According to r²SCAN, a sheet of TaSSe (at the lattice parameters of MoSSe) has a density of states within about 0.2 eV of the Fermi level of 0.778 states/eV per atom.

According to BEEF-vdW, TiNbSn2As2 in P4mm (+3% biaxial strain parallel to (001)) has a density of states within about 0.2 eV of the Fermi level of 0.474 states/eV per atom, an energy relative to the unstrained cell of 22.62 meV/atom and a mean in-plane stress, positive in tension of 5.614 GPa.

According to LDA, NbAg2 in P6/mmm (shear strain of +2.25% between the [0001] and [1-100] directions) has a density of states within about 0.2 eV of the Fermi level of 0.308 states/eV per atom, a mean Fermi velocity of 5.146 10⁵ m/s, an energy relative to the unstrained cell of 1.117 meV/atom and a shear stress of 0.990 GPa.

According to GGA-PBEsol, HgMn3S2Te2 in R3m has a density of states within about 0.2 eV of the Fermi level of 0.458 states/eV per atom, a spin polarisation near the Fermi level of -51.24 % and a largest spin moment on one atom of 4.077 μB.

At the r2SCAN+rVV10 level, Ag2O in R-3m (+1.2% biaxial strain in the (0001) plane) shows a density of states within about 0.2 eV of the Fermi level of 0.640 states/eV per atom.

At the OFR2 level, Ni3Ga in I4/mmm shows a density of states within about 0.2 eV of the Fermi level of 1.329 states/eV per atom and a mean Fermi velocity of 1.839 10⁵ m/s.

When V2O3 (R-3c) is measured, the ordered moment is 1.2 μB (for V). At the MS-B86bl level, corundum-type vanadium sesquioxide shows a density of states within about 0.2 eV of the Fermi level of 0.352 states/eV per atom, a spin polarisation near the Fermi level of 100 % and a largest spin moment on one atom of 1.915 μB.

At the GGA-PBEsol level, Y4SiGeS2 in Cmmm shows a density of states within about 0.2 eV of the Fermi level of 0.203 states/eV per atom.

At the r²SCAN level, Ta3Nb2C5 in Immm (+2.25% biaxial strain parallel to (010)) shows a density of states within about 0.2 eV of the Fermi level of 0.344 states/eV per atom, an energy relative to the unstrained cell of 27.14 meV/atom and a mean in-plane stress, positive in tension of 16.14 GPa.

At the WC level, IrCoAl2 in P4/mmm (at the lattice parameters of IrCoGa2) shows a density of states within about 0.2 eV of the Fermi level of 0.350 states/eV per atom, a mean Fermi velocity of 3.688 10⁵ m/s, a spin polarisation near the Fermi level of 22.07 % and a largest spin moment on one atom of 0.259 μB.

According to r2SCAN+SOC, HfMoSi in P-62m has a density of states within about 0.2 eV of the Fermi level of 0.948 states/eV per atom.

According to HSE, SnPbAs2 in R3m (+3.6% shear strain between [11-20] and [1-100]) has a density of states within about 0.2 eV of the Fermi level of 0.382 states/eV per atom and a mean Fermi velocity of 8.381 10⁵ m/s.